Calculated properties

When C₄H₅N₃O₅ (P-1, No. 2) (at 1 GPa) is calculated with HISS, the calculated lowest direct band-gap energy E_dir is 4.023 eV.
When AlPtCo₅Nb (Amm2, No. 38) is calculated with LDA, the net magnetic moment μ is 0.5 μB/atom.
When Al₅RhNi₂ (Imm2, No. 44) is calculated with r2SCAN, the D(E) averaged from about 0.2 eV below to about 0.2 eV above E_F is 0.294 states/eV per atom.
When HfZrS3 (C2/m) (+2.4% uniaxial strain along [100], other dimensions held) is calculated with MS1, the D(E) averaged from about 0.2 eV below to about 0.2 eV above E_F is 0.451 states/eV per atom.